Compound & System & Theory & Remark & ¹¹⁵In isotropic hyperfine coupling constant [MHz] & Smallest-magnitude principal value of the ¹¹⁵In hyperfine tensor [MHz] & Second-strongest principal hyperfine coupling to the indium-115 nucleus [MHz] & Largest-magnitude principal value of the ¹¹⁵In hyperfine tensor [MHz] \\
\hline
amorphous InGaZnO4 (cooled at 270 K/ps) & In atom (neighbours O at 2.02, 2.07, 2.09, 2.25, 2.31 and 2.52 Å; nearest metal Ga at 3.00 Å; 4.8 Å from the defect) at an O vacancy holding one H (charge 0; as H on metal; the missing O was bonded to 1 In, 1 Ga and 2 Zn; nearest metals Ga at 1.9 Å, Zn at 2.4 Å, Zn at 2.5 Å, In at 2.9 Å and Ga at 3.4 Å) & HSE06 on r²SCAN geometries & not checked against measurements; a learned potential made the glass; this method's Ga and In couplings were 30 to 70% too small in two measured radicals; the isotropic part lacks core polarization; this form is never the stable one in HSE06 & -22.8 & -22.0 & -22.9 & -23.5 \\